[HSE06] Be2 Ge1 P4 Sn1 (I-4, tetragonal): Nv*K* for holes (HSE06) = 1.2, smallest principal hole effective mass (HSE06) = 0.39 m₀, maximum effective mass of holes over all directions with the HSE06 hybrid functional = 0.44 m₀, smallest HSE06 direct gap between the top two valence bands near the band edge = 0.06 eV, assured HSE06 complexity factor for holes = 1.2, assured HSE06 hole DOS effective mass = 0.46 m₀
[HSE06] Ag1 O3 V1 (Fmmm, orthorhombic): Nv*K* for holes (HSE06) = 1.8, smallest principal hole effective mass (HSE06) = 0.75 m₀, maximum effective mass of holes over all directions with the HSE06 hybrid functional = 20.16 m₀, smallest HSE06 direct gap between the top two valence bands near the band edge = 1.19 eV, assured HSE06 complexity factor for holes = 1.8, assured HSE06 hole DOS effective mass = 1.86 m₀
[HSE06] ZnAl2SnN4 (P-42m): Nv*K* for holes (HSE06) = 2.9, smallest principal hole effective mass (HSE06) = 0.99 m₀, maximum effective mass of holes over all directions with the HSE06 hybrid functional = 1.29 m₀, smallest HSE06 direct gap between the top two valence bands near the band edge = 0.01 eV, assured HSE06 complexity factor for holes = 2.9, assured HSE06 hole DOS effective mass = 2.16 m₀
[HSE06] B1 C8 P1 Si8 (P3m1, trigonal): Nv*K* for holes (HSE06) = 1.6, smallest principal hole effective mass (HSE06) = 0.48 m₀, smallest HSE06 direct gap between the top two valence bands near the band edge = 0.03 eV, assured HSE06 complexity factor for holes = 1.6, assured HSE06 hole DOS effective mass = 1.00 m₀
[HSE06] As2 Ge1 Si1 (R3m, rhombohedral): Nv*K* for holes (HSE06) = 1.7, smallest principal hole effective mass (HSE06) = 0.11 m₀, maximum effective mass of holes over all directions with the HSE06 hybrid functional = 0.73 m₀, smallest HSE06 direct gap between the top two valence bands near the band edge = 0.91 eV, assured HSE06 complexity factor for holes = 1.7, assured HSE06 hole DOS effective mass = 0.38 m₀
[HSE06] anti-bixbyite Mg3As2: Nv*K* for holes (HSE06) = 1.9, smallest principal hole effective mass (HSE06) = 1.12 m₀, maximum effective mass of holes over all directions with the HSE06 hybrid functional = 1.12 m₀, smallest HSE06 direct gap between the top two valence bands near the band edge = 0.00 eV, assured HSE06 complexity factor for holes = 1.9, assured HSE06 hole DOS effective mass = 1.70 m₀
[HSE06] cotunnite-type PbF2, carriers: both: Nv*K* for holes (HSE06) = 1.9, assured HSE06 complexity factor for holes = 1.9, smallest HSE06 direct gap between the top two valence bands near the band edge = 0.22 eV, larger of the electron and hole density-of-states effective masses (HSE06) = 2.57 m₀
[HSE06] InS (R3m): Nv*K* for holes (HSE06) = 3.1, smallest principal hole effective mass (HSE06) = 0.21 m₀, maximum effective mass of holes over all directions with the HSE06 hybrid functional = 2.72 m₀, smallest HSE06 direct gap between the top two valence bands near the band edge = 1.30 eV, assured HSE06 complexity factor for holes = 3.1, assured HSE06 hole DOS effective mass = 1.17 m₀
[HSE06] Tl2SrF4 (I4/mmm): Nv*K* for holes (HSE06) = 5.3, smallest principal hole effective mass (HSE06) = 0.93 m₀, maximum effective mass of holes over all directions with the HSE06 hybrid functional = 2.96 m₀, smallest HSE06 direct gap between the top two valence bands near the band edge = 1.64 eV, assured HSE06 complexity factor for holes = 5.3, assured HSE06 hole DOS effective mass = 5.20 m₀
[HSE06] vacancy-ordered double perovskite Cs2TeI6: Nv*K* for holes (HSE06) = 3.8, smallest principal hole effective mass (HSE06) = 1.55 m₀, maximum effective mass of holes over all directions with the HSE06 hybrid functional = 1.55 m₀, smallest HSE06 direct gap between the top two valence bands near the band edge = 0.00 eV, assured HSE06 complexity factor for holes = 3.8, assured HSE06 hole DOS effective mass = 3.81 m₀
[HSE06] Hg3V2O6 (P21/c): Nv*K* for holes (HSE06) = 1.3, smallest principal hole effective mass (HSE06) = 0.46 m₀, maximum effective mass of holes over all directions with the HSE06 hybrid functional = 3.27 m₀, smallest HSE06 direct gap between the top two valence bands near the band edge = 1.29 eV, assured HSE06 complexity factor for holes = 1.3, assured HSE06 hole DOS effective mass = 1.04 m₀
[HSE06] O2 Sn1 Sr1 (C2/c, monoclinic): Nv*K* for holes (HSE06) = 1.9, smallest principal hole effective mass (HSE06) = 0.57 m₀, maximum effective mass of holes over all directions with the HSE06 hybrid functional = 1.12 m₀, smallest HSE06 direct gap between the top two valence bands near the band edge = 0.21 eV, assured HSE06 complexity factor for holes = 1.9, assured HSE06 hole DOS effective mass = 1.13 m₀
[HSE06] Pd1 Si64 (P-43m, cubic): Nv*K* for holes (HSE06) = 6.3, smallest principal hole effective mass (HSE06) = 0.39 m₀, maximum effective mass of holes over all directions with the HSE06 hybrid functional = 0.39 m₀, smallest HSE06 direct gap between the top two valence bands near the band edge = 0.00 eV, assured HSE06 complexity factor for holes = 3.9, assured HSE06 hole DOS effective mass = 1.11 m₀
[HSE06] C8 Mg1 Si8 (R-3m, rhombohedral): Nv*K* for holes (HSE06) = 1.9, smallest principal hole effective mass (HSE06) = 0.42 m₀, maximum effective mass of holes over all directions with the HSE06 hybrid functional = 2.50 m₀, smallest HSE06 direct gap between the top two valence bands near the band edge = 0.56 eV, assured HSE06 complexity factor for holes = 1.9, assured HSE06 hole DOS effective mass = 1.43 m₀
[HSE06] N2 O1 Sn1 Zn2 (I-4m2, tetragonal): Nv*K* for holes (HSE06) = 3.0, smallest principal hole effective mass (HSE06) = 1.19 m₀, maximum effective mass of holes over all directions with the HSE06 hybrid functional = 1.39 m₀, smallest HSE06 direct gap between the top two valence bands near the band edge = 0.00 eV, assured HSE06 complexity factor for holes = 3.0, assured HSE06 hole DOS effective mass = 2.58 m₀
[HSE06] MgSi7C7 (P3m1): Nv*K* for holes (HSE06) = 4.8, smallest principal hole effective mass (HSE06) = 0.39 m₀, maximum effective mass of holes over all directions with the HSE06 hybrid functional = 4.34 m₀, smallest HSE06 direct gap between the top two valence bands near the band edge = 0.59 eV, assured HSE06 complexity factor for holes = 4.8, assured HSE06 hole DOS effective mass = 2.84 m₀
[HSE06] As4 Nb2 O20 W1 Zr1 (Pm, monoclinic): Nv*K* for holes (HSE06) = 1.9, smallest principal hole effective mass (HSE06) = 0.94 m₀, smallest HSE06 direct gap between the top two valence bands near the band edge = 0.15 eV, assured HSE06 complexity factor for holes = 1.7, assured HSE06 hole DOS effective mass = 3.20 m₀
[HSE06] Ca1 In2 Se4 (Cccm, orthorhombic): Nv*K* for holes (HSE06) = 2.0, smallest principal hole effective mass (HSE06) = 0.43 m₀, maximum effective mass of holes over all directions with the HSE06 hybrid functional = 1.02 m₀, smallest HSE06 direct gap between the top two valence bands near the band edge = 0.00 eV, assured HSE06 complexity factor for holes = 1.9, assured HSE06 hole DOS effective mass = 1.05 m₀
[HSE06] Cu2 Ga2 S3 Se1 (C2, monoclinic): Nv*K* for holes (HSE06) = 1.2, smallest principal hole effective mass (HSE06) = 0.43 m₀, maximum effective mass of holes over all directions with the HSE06 hybrid functional = 1.33 m₀, smallest HSE06 direct gap between the top two valence bands near the band edge = 0.06 eV, assured HSE06 complexity factor for holes = 1.2, assured HSE06 hole DOS effective mass = 0.77 m₀
[HSE06] Al1 Cr1 P1 (I4mm, tetragonal): Nv*K* for holes (HSE06) = 3.5, smallest principal hole effective mass (HSE06) = 0.46 m₀, maximum effective mass of holes over all directions with the HSE06 hybrid functional = 32.98 m₀, smallest HSE06 direct gap between the top two valence bands near the band edge = 1.11 eV, assured HSE06 complexity factor for holes = 2.6, assured HSE06 hole DOS effective mass = 1.24 m₀
[HSE06] ZnAlAsSe (Pmn21): Nv*K* for holes (HSE06) = 1.6, smallest principal hole effective mass (HSE06) = 0.23 m₀, maximum effective mass of holes over all directions with the HSE06 hybrid functional = 2.75 m₀, smallest HSE06 direct gap between the top two valence bands near the band edge = 0.03 eV, assured HSE06 complexity factor for holes = 1.6, assured HSE06 hole DOS effective mass = 0.64 m₀
[HSE06] Al1 In1 O2 (Fd-3m, cubic): Nv*K* for holes (HSE06) = 0.9, smallest principal hole effective mass (HSE06) = 0.27 m₀, maximum effective mass of holes over all directions with the HSE06 hybrid functional = 0.27 m₀, smallest HSE06 direct gap between the top two valence bands near the band edge = 0.47 eV, assured HSE06 complexity factor for holes = 0.9, assured HSE06 hole DOS effective mass = 0.25 m₀
[HSE06] As2 Mo1 Te2 (P3m1, trigonal): Nv*K* for holes (HSE06) = 1.0, smallest principal hole effective mass (HSE06) = 1.23 m₀, maximum effective mass of holes over all directions with the HSE06 hybrid functional = 3.45 m₀, smallest HSE06 direct gap between the top two valence bands near the band edge = 0.76 eV, assured HSE06 complexity factor for holes = 1.0, assured HSE06 hole DOS effective mass = 1.53 m₀
[HSE06] Li1 O2 Sb1 (C2/c, monoclinic): Nv*K* for holes (HSE06) = 3.9, smallest principal hole effective mass (HSE06) = 1.44 m₀, maximum effective mass of holes over all directions with the HSE06 hybrid functional = 3.91 m₀, smallest HSE06 direct gap between the top two valence bands near the band edge = 1.20 eV, assured HSE06 complexity factor for holes = 1.9, assured HSE06 hole DOS effective mass = 3.33 m₀